{"formula": "LiMnRuO₆", "sg": "C2, monoclinic", "xc": "DFT (r2SCAN)", "number of 3d electrons per manganese atom in filled states": 4.8, "centroid of the occupied Mn 3d PDOS (E_VBM = 0) [eV]": -3.55, "number of 4d electrons per ruthenium atom in filled states": 5.3, "centroid of the occupied Ru 4d PDOS (E_VBM = 0) [eV]": -5.21, "number of 2p electrons per oxygen atom in filled states": 4.7, "centroid of the occupied O 2p PDOS (E_VBM = 0) [eV]": -3.20}